First-principles data

Q: What does DFT-r2SCAN give for an O atom (bonded to 1 Ga and 3 Zn; 3.33 Å from the defect) at interstitial H (charge +1; as a hydroxyl; nearest metals Ga at 2.5 Å, Zn at 2.6 Å, Zn at 2.9 Å, Zn at 2.9 Å and Zn at 3.0 Å) in amorphous gallium-zinc oxide (1:5 Ga:Zn) (remark: not checked against measurements; a learned potential made the glass; without the cell's charged background, about 0.2 eV higher per unit of positive charge; with the core hole its sign may differ)?
A: The initial-state O 1s core-level binding energy shift relative to the O average in the defect-free film is 0.36 eV and the change in the atom's initial-state O 1s binding energy on introducing the defect is -0.06 eV.

Task: estimate the LDA on r2SCAN+rVV10 geometries result for a short-circuited Ru(0001)/wurtzite AlN(0001)/Ru(0001) capacitor (8 cation planes thick, hcp Ru strained to fit the film, abrupt single-domain model, with 1/3 H added for each outermost cation at its top interface, polarized toward the top interface) (remark: the same calculation in HSE06 missed its lab check).
Answer: φ_Bn at the interface where P points from the electrode into the film 2.59 eV, φ_Bn at the interface where P points from the film into the electrode 2.70 eV, hole injection barrier at the electrode from which the polarization points away 1.74 eV and p-type Schottky barrier with polarisation pointing towards the interface 1.62 eV

Q: What does RPBE give for nickel segregated at the Ru(0001)∥N-terminated WC-type TaN(0001) coincidence interface (solute coverage 1 atom per 1.01 nm², 16:13 coincidence cell, 13.9° rotation, TaN strained 2.2% and 2.2%) (remark: the same calculation in r2SCAN missed its lab check; an idealized interface, with no sites tried inside the TaN; the fracture surfaces are metastable)?
A: The change in Griffith work of interfacial separation per solute atom (Rice-Wang, negative if embrittling), solute on the ruthenium fracture surface is 0.11 eV.

Task: estimate the r2SCAN with a full core hole result for an O atom (neighbours Ga at 1.87 Å (which has 4 O), Ga at 1.97 Å (4 O), In at 2.27 Å (5 O), In at 2.47 Å (6 O); 1.48 Å from the defect) at an O vacancy (charge +2; the missing O was bonded to 3 Ga; nearest metals Ga at 1.6 Å, Ga at 2.0 Å, Ga at 2.1 Å, In at 2.9 Å and Ga at 3.6 Å) in amorphous indium-gallium oxide (1:5 In:Ga) (remark: such values missed their lab check; a learned potential made the glass).
Answer: O K-edge XAS onset shift vs. the same atom in the defect-free structure 0.35 eV and O K-edge XAS centroid shift vs. the same atom in the defect-free structure -0.35 eV

Task: estimate the DFT-PBEsol result for Re diffusion in bulk bcc Mo (remark: the same calculation in r2SCAN missed its lab check).
Answer: E_a (diffusion, incl. any defect formation) 4.31 eV

Task: estimate the HSE06 at r2SCAN's lattice result for a substitutional Li impurity at the Ga site in monoclinic Ga₂O₃ (charge +1, at a 4-fold site of Ga, Cs symmetry, atom: the defect's Li, with 4 O as neighbours) (remark: the ground state's spin is unsure).
Answer: Einstein frequency along the stiffest axis (all other atoms fixed) 566 1/cm

Q: What does r2SCAN on HSE06 geometries give for the Mg-W pair (Mg_Hf–W_Hf) in baddeleyite-type HfO₂ (charge +1, spin 1/2, about C1 symmetry, nucleus: O with 1 Mg at 2.01 Å and 2 Hf at 2.01 to 2.05 Å, 2.75 Å from the atom with the most spin) (remark: this charge is never the stable one)?
A: The ¹⁷O quadrupolar coupling constant C_Q is 0.98 MHz and the N↑ − N↓ in the atom's Voronoi cell is 0.047 electrons.

Task: estimate the r2SCAN+rVV10 result for magnesium and germanium co-doped GaN, rocksalt phase, at 8.33% and 8.33% of the cation sites, respectively (0 GPa, Ga₄₀Mg₄Ge₄N₄₈ quasirandom supercell, single configuration).
Answer: effective coordination of Ga atoms 5.9, mean Ga bond length 2.104 angstrom, effective coordination of Ge atoms 6.0, mean Ge bond length 2.035 angstrom, effective coordination of Mg atoms 6.0 and mean Mg bond length 2.181 angstrom

Task: estimate the HSE06 on r2SCAN geometries result for a Ga atom (bonded to 5 O at 1.87 to 2.23 Å) in amorphous Ga-Zn oxide (Ga:Zn = 5:1) (defect-free, quenched sample 8) (remark: such values missed their lab check; a learned potential made the glass).
Answer: ⁷¹Ga C_Q -14.7 MHz

Q: What does harmonic transition-state theory on RPBE//rev-vdW-DF2 give for the reaction Al(iPr-amd)(C₂H₅)₂* → Al(C₂H₅)₂* + iPr-amd* on Al-terminated Ni₂Al₃(101̄1) (iPr-amd: N,N'-diisopropylacetamidinate) (remark: no saddle was found on the path)?
A: The 300 °C reverse rate constant per site at unit coverages, log10(k/s⁻¹) is -2.1 and the log10 of the reaction probability per gas-surface collision at 300 °C is -18.1.

Q: What does RPBE on rescaled r2SCAN geometries give for an added chlorine atom in amorphous Ta₅₀Si₂₀N₃₀ (in one cell, at the most stable site, with nearby atoms Ta 2.54, Ta 2.60, N 2.72, Ta 2.77, Ta 2.87, N 2.88, Ta 2.88, N 2.92 Å away, without zero-point energy) (remark: not checked against measurements; a site's energy may be too low, if the glass itself settled; a most stable site has a host atom moved to another place, and a lower one may have been missed; a learned potential made the glass)?
A: The incorporation energy per atom at the most stable site (Cl₂ gas reference) is 0.53 eV.

Task: estimate the DFT-r2SCAN result for Mo dissolved interstitially in amorphous silicon nitride SiN:H with 20% H (defect charge 0, ensemble average over cells) (remark: not checked against measurements; the glass is a bond-switching model; a lower path may be missing; the glass settles at the lowest site, which raises the barrier; may be too low, as a lower state was found).
Answer: activation barrier for moving 10 Å from the ground-state site 3.34 eV